Simulation summary

reduced-density amorphous InGaZnO4 (ρ = 5.24 g cm⁻³), Zn atom (neighbours O at 1.87, 1.89, 2.09 and 2.12 Å; nearest metal In at 2.93 Å; 2.89 Å from the defect) at interstitial H (charge +1; as a hydroxyl; nearest metals In at 2.8 Å, Zn at 2.9 Å, In at 3.0 Å, Zn at 3.0 Å and In at 3.1 Å) / DFT-r2SCAN (remark: not checked against measurements; a learned potential made the glass; includes a lasting rearrangement of the glass; without the cell's charged background, about 0.2 eV higher per unit of positive charge; with the core hole its sign may differ) / initial-state ΔBE(Zn 1s) vs. the Zn mean in the defect-free film 0.07 eV / Zn 1s BE shift (initial state only, same atom, defective minus pristine) 0.33 eV